Computed values

Task: estimate the RPBE ΔSCF on r2SCAN+rVV10 geometries result for a surface Cu atom (bonded to 9 Cu, and to Si of the adsorbate; level with the adsorbate-free surface's top heavy atom; one of 2 alike) beside the adsorbed product of the step SiH2Cl* → SiH2* + Cl* (earlier: SiH2Cl2 dissociates at its bond to Cl) on Cu(111) (clean surface) (coverage 1.14 × 10¹⁴ cm⁻²) (remark: its lab check passed, but had no case like this; the product may have lower forms).
Answer: Cu 2p3/2 BE (vs. E$_{F}$, one-point calibration to experiment) 932.99 eV and E$_{B}$(Cu 2p3/2) − E$_{B}$(substrate Cu 2p3/2) 0.18 eV